According to DFT-PBEsol, BaAg<sub>4</sub>Sb<sub>2</sub> [R-3m, No. 166] (remark: without LO-TO splitting) has a highest zone-center phonon frequency of 147 cm-1.